1. As2 S4 Sn3 Te2 [R-3m, rhombohedral]: r2SCAN+rVV10 density 5.42 g/cm³, energy above competing phases 87 meV/atom, cohesive energy 3.33 eV/atom
2. CaMo6Se8 [R-3]: r2SCAN+rVV10, from the Fermi surface mean plasma frequency 1.08 eV
3. P1 Sb1 Sn1 Zn1 [Cc, monoclinic]: phonons at Γ and the response to a field (r2SCAN+rVV10) static permittivity, as AMSET was given it 16.0, polar phonon's effective energy 31 meV
4. Hf3 O12 Sc4 [P-1, triclinic], (2-10) slab: DFT (r2SCAN) surface energy 1.21 J/m²
5. Ga2 Hg1 Se3 [P21/m, monoclinic], (100) slab: DFT (r2SCAN) surface energy 0.04 J/m²
6. Ba3 Cr2 Se6 [R-3c, rhombohedral]: DFT (r2SCAN) largest atomic moment 2.98 μB, magnetisation 0.00 T, lead of parallel spins over the best other order -9 meV per magnetic atom
7. Ba2 Cu2 O10 Pt1 Sr1 Y2 [C2/m, monoclinic]: r2SCAN+U shear modulus 54 GPa, Young's modulus 140 GPa
8. L21 Fe2MnSi: DFT (r2SCAN) share of sunlight that a flat surface absorbs 46 %, transmittance of daylight through a film 10 nm thick 20 %, plasmonic quality −ε1/ε2 at 633 nm 0.00, reflectance at 633 nm 49 %, mean ε2 of the transitions between bands from 800 to 2500 nm 29.5, mean absorption of a small sphere in water from 700 to 1350 nm 4.7 μm² per μm³